First-principles data

[HSE06+D3(BJ)] Li2TaAsO6 (R3, No. 146): calculated smallest valence-to-conduction band gap at the same k-point = 4.729 eV